Calculated properties

Q: What does HISS+SOC give for Hf2Nb4CN5 in P3m1, No. 156?
A: The computed VBM–CBM gap is 0.00 eV.

Task: estimate the MS-PBEl result for LaCo2SiGe in I4mm (remark: doubtful: it includes the strain energy of another functional's geometry).
Answer: mixing energy relative to LaCo2Ge2 and LaCo2Si2 in the I4/mmm structure -0.332 meV atom⁻¹

Q: What does HISS give for Sn2PtS3Se3 in P3m1?
A: The computed smallest valence-to-conduction band gap at the same k-point is 2.123 eV.

Task: estimate the r2SCAN+D3(BJ) result for As2Se3 in P-3m1, No. 164.
Answer: E_f -0.09 eV atom⁻¹
Measurements on As2Se3 (phase not stated) find a formation enthalpy of -102.6 kJ/mol.

Task: estimate the HSE06 result for ordered MgS0.4Te0.6 in I-4m2, No. 119 (strained +5.4% in shear between [110] and [001]).
Answer: computed VBM–CBM gap 3.03 eV

Q: What does r²SCAN give for ZrInSn2 in P4/mmm, No. 123?
A: The E_f is -0.12 eV atom⁻¹.

Q: What does HSE06 give for spinel CdIn2O4 (-1.2% biaxial strain parallel to (111))?
A: The computed VBM–CBM gap is 2.57 eV.

Task: estimate the rSCAN result for CaAuRuSi2 in I-4m2, No. 119.
Answer: computed VBM–CBM gap 0.00 eV